Calculated properties

With HISS, we obtain for N on O's site near the interface of amorphous HfO2 on amorphous In2O3 (5.5 Å into the amorphous In2O3 from interface 1) (remark: one site in one model; one charge is only metastable; the glass itself may hold the carrier; includes a wider rearrangement of the stack; an unsure charge correction; the same calculation in HSE06 missed its lab check) a defect level (+5/+4) above E_V of a-In2O3 of 3.61 eV.